First-principles data

amorphous Ge13Se56S31
functional: r2SCAN+rVV10
remark: a learned potential made the glass; this method failed its lab check; its conductivities tend to be low
Allen–Feldman (AF) thermal conductivity at T = 300 K: 0.125 W/m-K
thermal diffusivity κ/(ρc) at 300 K: 0.0972 mm²/s

amorphous B75Si25 at 2.494 g/cm³
functional: r2SCAN+rVV10
remark: a learned potential made the glass; this method failed its lab check; its conductivities tend to be low
Allen–Feldman (AF) thermal conductivity at T = 300 K: 1.03 W/m-K
thermal diffusivity κ/(ρc) at 300 K: 0.427 mm²/s